DFT results

## clean β-Ga<sub>2</sub>O<sub>3</sub>(010) slab, surface Ga atom (bonded to 3 O, and to C of the adsorbate; 0.3 Å above the adsorbate-free surface's top heavy atom) beside reacted AlMe2(OiPr) (split into C4H10AlO (on Ga and O) and CH3 (on Ga)), 0.73 nm⁻² coverage
PBEsol ΔSCF on r2SCAN+rVV10 geometries results
remark: its lab check passed, but had no case like this; the surface is metastable, as it has a lower form; other products may be lower
Ga 2p3/2 core-level shift with respect to the substrate line: 0.04 eV